First-principles data

Compound; Space group; System; Functional; Remark; Interatomic distance d_C–O from the defect C, averaged over 2 adjacent O atoms [Å]
monoclinic ZrO2; P21/c; C on O's site next to Sr on Zr's site, charge +2, at a 3-fold site of O, C1 symmetry; HSE06 at r²SCAN's lattice; the structure may be metastable in r2SCAN; 1.301